When W_Zn with added H near the a-HfO2/a-InGaZn4O7 interface (distance from interface 1 into the amorphous HfO2: 0.3 Å) is calculated with HISS (remark: one site in one model; one charge is only metastable; the glass itself may hold the carrier; includes a wider rearrangement of the stack; the same calculation in HSE06 missed its lab check), the trap energy E_T − E_V for the +3/+2 transition, with respect to the a-InGaZn4O7 valence band is 3.68 eV.